Calculated properties

With r2SCAN+rVV10, we obtain for an unsupported 6-cation-layer slab model of the rutile (P42/mnm) GeO2 (101) surface (2×1 slab, 2 NH replacing as many O per surface per 46 Å² cell) (remark: not checked against measurements) an average bond length d_avg between surface NH and its 2 coordinating cations of 1.81 angstrom, a ⟨q_Bader⟩ of μ_2-NH at the surface of -1.02 e, an average bond length d_avg between surface NH and its 3 coordinating cations of 1.95 angstrom, a ⟨q_Bader⟩ of μ_3-NH at the surface of -1.02 e, an average bond length d_avg of surface O coordinated to 2 metal atoms of 1.76 angstrom and an average Bader charge of surface O_2c of -1.26 e.